{"compound": "GeTeS4", "space_group": "P63/mmc, No. 194", "method": "r2SCAN+rVV10", "magnetic moment [μB per atom]": 0.0}
{"compound": "Zn2S3", "space_group": "Pna21, No. 33", "method": "r2SCAN+rVV10", "magnetic moment [μB per atom]": 0.0}
{"compound": "Mn3Co2Si", "space_group": "Fd-3m, No. 227", "method": "r²SCAN", "magnetic moment [μB per atom]": 0.1}
{"compound": "TiMn4Al3", "space_group": "R-3m, No. 166", "method": "r²SCAN", "magnetic moment [μB per atom]": 1.4}
{"compound": "Ti3Nb2Mn7", "space_group": "P-3m1, No. 164", "method": "r²SCAN", "remark": "the magnetic order is undecided", "magnetic moment [μB per atom]": 0.2}
{"compound": "CoSnF4", "space_group": "I4/mcm", "method": "r2SCAN+U+rVV10", "magnetic moment [μB per atom]": 0.0}
{"compound": "Fe2S3", "space_group": "Cc, No. 9", "method": "r²SCAN", "magnetic moment [μB per atom]": 0.0}
{"compound": "Rh5V3O16", "space_group": "Cmmm, No. 65", "method": "r2SCAN+rVV10", "remark": "the magnetic order is undecided", "magnetic moment [μB per atom]": 0.0}
{"compound": "Cr4Ti5Si3O20", "space_group": "P1, No. 1", "method": "r2SCAN+U", "remark": "the magnetic order is undecided", "magnetic moment [μB per atom]": 0.1}
{"compound": "Y2AgIn2", "space_group": "P21/m, No. 11", "method": "r²SCAN", "magnetic moment [μB per atom]": 0.0}
{"compound": "TiMn3RuP4", "space_group": "P-1, No. 2", "method": "r2SCAN+rVV10", "magnetic moment [μB per atom]": 0.0}
{"compound": "ScAl3O6", "space_group": "P-1, No. 2", "method": "r²SCAN", "magnetic moment [μB per atom]": 0.0}
{"compound": "La2AlO4", "space_group": "I4/mmm", "method": "r²SCAN", "remark": "the magnetic order is undecided", "magnetic moment [μB per atom]": 0.0}
{"compound": "RhMo2Te4", "space_group": "P63/mmc", "method": "r2SCAN+rVV10", "magnetic moment [μB per atom]": 0.0}
{"compound": "HfCuAsSe", "space_group": "P3m1, No. 156", "method": "r²SCAN", "magnetic moment [μB per atom]": 0.0}
{"compound": "NiCoIr2O6", "space_group": "Pmn21, No. 31", "method": "r2SCAN+U", "magnetic moment [μB per atom]": 0.0}
{"compound": "YPtBi", "space_group": "F-43m", "method": "r2SCAN+D4", "magnetic moment [μB per atom]": 0.0}
{"compound": "FeCo3N", "space_group": "Pm-3m", "method": "r²SCAN", "magnetic moment [μB per atom]": 1.6}
{"compound": "SrMnGeO5", "space_group": "C2/m", "method": "r2SCAN+U", "magnetic moment [μB per atom]": 0.0}
{"compound": "Al5Sb4P", "space_group": "C2", "method": "r2SCAN+rVV10", "magnetic moment [μB per atom]": 0.0}
{"compound": "AlIrO3", "space_group": "C2/m, No. 12", "method": "r²SCAN", "magnetic moment [μB per atom]": 0.0}
{"compound": "BeB2C2", "space_group": "Pmmn, No. 59", "method": "r²SCAN", "magnetic moment [μB per atom]": 0.0}
{"compound": "Ti2Zn3Si", "space_group": "Cmcm, No. 63", "method": "r²SCAN", "magnetic moment [μB per atom]": 0.0}
{"compound": "YMn3O5", "space_group": "P63/mmc, No. 194", "method": "r2SCANh", "magnetic moment [μB per atom]": 0.0}
{"compound": "Zr5FeAu2", "space_group": "Cmcm, No. 63", "method": "r²SCAN", "magnetic moment [μB per atom]": 0.0}
{"compound": "CaPtTl2", "space_group": "Cmcm, No. 63", "method": "r²SCAN", "magnetic moment [μB per atom]": 0.0}
{"compound": "BaYGe2", "space_group": "P21/m", "method": "r²SCAN", "remark": "the magnetic order is undecided", "magnetic moment [μB per atom]": 0.1}
{"compound": "Co3AuO6", "space_group": "P-1, No. 2", "method": "r2SCAN+U", "remark": "the magnetic order is undecided", "magnetic moment [μB per atom]": 0.0}
{"compound": "CuInO", "space_group": "I4/mmm", "method": "r²SCAN", "magnetic moment [μB per atom]": 0.0}
{"compound": "PdCu4", "space_group": "P42/m, No. 84", "method": "r²SCAN", "magnetic moment [μB per atom]": 0.0}
{"compound": "NaFeAlH6", "space_group": "F-43m", "method": "r²SCAN", "magnetic moment [μB per atom]": 0.0}
{"compound": "Sc5Pt2Bi", "space_group": "I4/mcm", "method": "r²SCAN", "magnetic moment [μB per atom]": 0.0}